First-principles data

formula, system, functional, remark, result
non-crystalline In-Ga oxide of metal composition In:Ga = 1:1, "O atom (bonded to 1 In and 2 Ga at 1.81 to 2.21 Å), non-defective cell, melt-quench realization 4", LAK on r2SCAN geometries, such values missed their lab check; a learned potential made the glass, quadrupole coupling C_Q of ¹⁷O 4.60 MHz
a-InGaZnO4 (cooling rate 270 K/ps), "O atom (bonded to 1 In, 1 Ga and 2 Zn at 1.90 to 2.15 Å), non-defective cell, melt-quench realization 6", r2SCAN, such values missed their lab check; a learned potential made the glass, quadrupole coupling C_Q of ¹⁷O 4.17 MHz; field-gradient asymmetry η 0.52
amorphous In-Ga-Zn oxide (In:Ga:Zn = 2:1:1), "O atom (bonded to 2 In and 1 Zn at 1.96 to 2.10 Å), defect-free, quenched sample 2", r2SCAN with semicore states, such values missed their lab check; a learned potential made the glass, quadrupole coupling C_Q of ¹⁷O 2.85 MHz
amorphous In-Ga-Zn oxide (In:Ga:Zn = 4:2:3), "O atom (bonded to 3 In and 1 Zn; 3.45 Å from the defect) at interstitial H (charge -1; as a hydroxyl; nearest metals In at 2.6 Å, In at 2.8 Å, Zn at 2.8 Å, In at 2.9 Å and Zn at 3.0 Å)", LAK on r2SCAN geometries, "such values missed their lab check; a learned potential made the glass; it may ionize in a larger cell; metals trap two of the electrons, and in HSE06 such forms are almost never as stable as charge +1", quadrupole coupling C_Q of ¹⁷O -1.60 MHz
amorphous In-Ga-Zn-O (In:Ga:Zn = 2:1:3), "O atom (bonded to 2 In, 1 Ga and 1 Zn; 3.08 Å from the defect) at interstitial H (charge -1; as a hydroxyl; nearest metals Zn at 2.4 Å, Ga at 2.5 Å, In at 2.7 Å, In at 2.7 Å and In at 2.7 Å)", r2SCAN, "such values missed their lab check; a learned potential made the glass; metals trap two of the electrons, and in HSE06 such forms are almost never as stable as charge +1; includes a lasting rearrangement of the glass", quadrupole coupling C_Q of ¹⁷O -2.23 MHz; field-gradient asymmetry η 0.32
amorphous In-Ga-Zn-O (In:Ga:Zn = 3:2:1), "O atom (neighbours Ga at 1.84 Å (which has 4 O), Zn at 2.14 Å (6 O), In at 2.27 Å (5 O), In at 2.31 Å (6 O); 3.29 Å from the defect) at an O vacancy (charge +2; the missing O was bonded to 2 In, 1 Ga and 1 Zn; nearest metals Zn at 2.5 Å, In at 2.8 Å, Ga at 2.8 Å, In at 3.3 Å and In at 3.5 Å)", LAK on r2SCAN geometries, such values missed their lab check; a learned potential made the glass; includes a lasting rearrangement of the glass, quadrupole coupling C_Q of ¹⁷O 3.71 MHz; field-gradient asymmetry η 0.78
amorphous Ga-Zn oxide (Ga:Zn = 5:1), "O atom (bonded to 4 Ga; 2.86 Å from the defect) at interstitial H (charge -1; as a hydroxyl; nearest metals Ga at 2.3 Å, Zn at 2.8 Å, Ga at 3.0 Å, Ga at 3.1 Å and Ga at 3.1 Å)", LAK on r2SCAN geometries, "such values missed their lab check; a learned potential made the glass; metals trap two of the electrons, and in HSE06 such forms are almost never as stable as charge +1", quadrupole coupling C_Q of ¹⁷O -1.24 MHz
amorphous In-Ga-Zn-O (In:Ga:Zn = 1:3:6), "O atom (bonded to 1 Ga and 3 Zn; 2.67 Å from the defect) at an O vacancy holding one H (charge -1; as H on metal; the missing O was bonded to 1 Ga and 2 Zn; nearest metals Ga at 1.5 Å, Zn at 1.7 Å, Zn at 1.8 Å, Zn at 2.7 Å and Ga at 3.3 Å)", LAK on r2SCAN geometries, "such values missed their lab check; a learned potential made the glass; metals trap two of the electrons, and in HSE06 such forms are almost never as stable as charge +1", quadrupole coupling C_Q of ¹⁷O 3.28 MHz
amorphous In-Ga-Zn-O (In:Ga:Zn = 3:1:1), "O atom (bonded to 3 In and 1 Ga at 1.86 to 2.50 Å), non-defective cell, melt-quench realization 1", HSE06 on r2SCAN geometries, such values missed their lab check; a learned potential made the glass, quadrupole coupling C_Q of ¹⁷O -3.44 MHz
non-crystalline In-Ga oxide of metal composition In:Ga = 1:5, "O atom (bonded to 1 In and 2 Ga; 2.52 Å from the defect) at an O vacancy holding two H (charge 0; as two H on metals; the missing O was bonded to 1 In and 3 Ga; nearest metals Ga at 2.1 Å, Ga at 2.1 Å, In at 2.3 Å, Ga at 2.8 Å and In at 3.5 Å)", LAK on r2SCAN geometries, such values missed their lab check; a learned potential made the glass, quadrupole coupling C_Q of ¹⁷O 4.15 MHz
non-crystalline In-Ga oxide of metal composition In:Ga = 3:1, "O atom (bonded to 3 In; 2.73 Å from the defect) at an O vacancy holding two H (charge +2; as one H on metal and a hydroxyl; the missing O was bonded to 3 In; nearest metals In at 1.8 Å, In at 2.2 Å, In at 2.3 Å, In at 3.7 Å and In at 3.7 Å)", HSE06 on r2SCAN geometries, such values missed their lab check; a learned potential made the glass, quadrupole coupling C_Q of ¹⁷O 6.46 MHz
amorphous In-Ga-Zn-O (In:Ga:Zn = 2:3:1), "O atom (bonded to 3 Ga; 2.50 Å from the defect) at an O vacancy (charge +2; the missing O was bonded to 1 In and 2 Ga; nearest metals Ga at 2.2 Å, In at 2.3 Å, Ga at 2.4 Å, Ga at 3.4 Å and Zn at 3.5 Å)", r2SCAN, such values missed their lab check; a learned potential made the glass, quadrupole coupling C_Q of ¹⁷O 6.04 MHz; field-gradient asymmetry η 0.71
non-crystalline In-Zn oxide of metal composition In:Zn = 1:5, "O atom (bonded to 1 In and 3 Zn; 2.83 Å from the defect) at an O vacancy (charge +2; the missing O was bonded to 4 Zn; nearest metals Zn at 1.7 Å, Zn at 2.1 Å, Zn at 2.9 Å, Zn at 2.9 Å and Zn at 3.0 Å)", LAK on r2SCAN geometries, such values missed their lab check; a learned potential made the glass, quadrupole coupling C_Q of ¹⁷O 3.92 MHz
amorphous In-Ga-Zn-O (In:Ga:Zn = 1:1:2), "O atom (bonded to 2 In and 1 Zn at 2.00 to 2.05 Å), non-defective cell, melt-quench realization 5", r2SCAN, "such values missed their lab check; a learned potential made the glass; the sign means little, as η is near 1", quadrupole coupling C_Q of ¹⁷O 2.61 MHz; field-gradient asymmetry η 0.90
amorphous In-Ga-Zn-O (In:Ga:Zn = 1:2:1), "O atom (bonded to 1 In and 2 Ga; 2.51 Å from the defect) at interstitial H (charge -1; as H on metal; nearest metals In at 1.8 Å, Ga at 2.2 Å, Ga at 2.7 Å, Zn at 3.1 Å and In at 3.1 Å)", LAK on r2SCAN geometries, such values missed their lab check; a learned potential made the glass; usually not the lowest form at this charge, quadrupole coupling C_Q of ¹⁷O 4.24 MHz
amorphous In-Ga-Zn-O (In:Ga:Zn = 1:1:4), "O atom (bonded to 1 In, 1 Ga and 1 Zn; 3.27 Å from the defect) at interstitial H (charge +1; as a hydroxyl; nearest metals Zn at 2.3 Å, Ga at 2.4 Å, Ga at 2.7 Å, Zn at 2.8 Å and Zn at 3.2 Å)", LAK on r2SCAN geometries, such values missed their lab check; a learned potential made the glass; includes a lasting rearrangement of the glass, quadrupole coupling C_Q of ¹⁷O 5.22 MHz